Calculated properties

WC gives HfTiS4 (Imma, orthorhombic) (remark: doubtful: it includes the strain energy of another functional's geometry) an energy of mixing from TiS2 and HfS2 in the Fd-3m structure of 12.27 meV/atom.